Calculated properties

| Formula | Space group | Functional | Calculated widest gap near the Fermi level [eV] | Calculated gap between filled and empty levels [eV] |
|---|---|---|---|---|
| Ge₂SiN₄ | I4̄2d | r²SCAN+D3(BJ) | 3.198 | 3.198 |